First-principles data

Crystal & Space group & Case & Theory & Result \\
\hline
(11-20)-oriented trigonal BiMnCsCl6 surface & P312 & 13.7 Å slab & AM05 & largest single-site spin moment (m_max) 4.502 Bohr magnetons \\
monoclinic Ag4Au3Mg2 & C2/m & - & MACE-MPA-0 (machine-learned potential) & formation energy -0.28 eV/atom \\
Mg4IrPtAl2 & P-6m2 & (11-20) surface, 10.8 Å film & r2SCAN & electronic density of states near the Fermi level (within about 0.2 eV) 0.507 states/eV per atom \\
In3ZrHf2 & - & (010) film, ~13 Å thick ({110} of the parent tetragonal lattice) & optB88-vdW & electronic density of states near the Fermi level (within about 0.2 eV) 0.678 states/eV per atom \\